Simulation summary

Formula & System & Functional & Remark & Mo 3d5/2 core-level binding energy relative to E$_F$ (calibrated against one experimental peak) [eV] & Mo 3d5/2 relative binding energy (substrate line set to zero) [eV] \\
\hline
Mo(110), with half a layer of O in threefold hollows (2×1) & surface Mo atom (bonded to 2 O and 10 Mo, and to O of the adsorbate; 1.1 Å below the adsorbate-free surface's top heavy atom; one of 2 alike) beside reacted H2O2 (split into 2 × OH (on Mo)), coverage 0.89 per nm² & PBEsol ΔSCF on r²SCAN+rVV10 geometries & other products may be lower & 228.36 & 0.46 \\